First-principles data

Formula & Space group & Case & Method & Density of states within about 0.4 eV of the Fermi level [states/eV per atom] \\
\hline
HfZrAg & P4/nmm, tetragonal & V_Zr⁰, 24 atoms per supercell & WC & 0.970 \\